Simulation summary

## the reactant complex of the gas-phase abstraction Ni(tmeda)Cl2 + NH2 → Ni(CH3N(CH3)CH2CHN(CH3)CH3)Cl2 + NH3, doublet; tmeda: tetramethylethylenediamine
ωB97X-D3(BJ) results
remark: spin-contaminated
C-H bond length (bond that breaks during the reaction): 1.10 angstrom
Mayer bond order of the reaction's scissile C–H bond: 0.92
N-H internuclear distance for the bond formed in going from reactants to products: 2.97 angstrom
N–H Mayer BO (bond made in the reaction): 0.00

## entrance-channel complex of the gas-phase abstraction Nb(N(CH3)2)5 + CH3 ⟶ Nb(CH3NCH2)(N(CH3)2)4 + CH4, in the doublet electronic state
ωB97X-D3(BJ) results
C-H bond length (bond that breaks during the reaction): 1.10 angstrom
Mayer bond order of the reaction's scissile C–H bond: 0.95
C-H internuclear distance for the bond formed in going from reactants to products: 2.85 angstrom
C–H Mayer BO (bond made in the reaction): 0.00

## gas-phase abstraction Co(N,N,N',N'-tetramethylethylenediamine)Cl2 + Cl → Co(CH3N(CH2)CH2CH2N(CH3)CH3)Cl2 + HCl, tmeda: tetramethylethylenediamine
ωB97X-D3(BJ) results
C–H bond distance (reacting bond, first reactant): 1.10 angstrom
Mayer bond order (MBO) of the reactive C–H bond in the first reactant: 0.95
atomic charge of Co in the first reactant from Hirshfeld population analysis: 0.26 e
q_Hirshfeld(C) at the reaction site in the first reactant: -0.06 e

## transition state of the gas-phase abstraction Pt(acac)2 + Cl → Pt(CH3C(O)CHC(CH2)O)(acac) + HCl, doublet path; acac: acetylacetonate
ωB97X-D3(BJ) results
distance between the C and H atoms of the bond being broken: 1.32 angstrom
bond order (Mayer) of the C–H bond undergoing cleavage: 0.49
interatomic distance R(Cl-H) of the incipient bond: 1.51 angstrom
Mayer bond order (MBO) of the Cl–H bond being formed: 0.54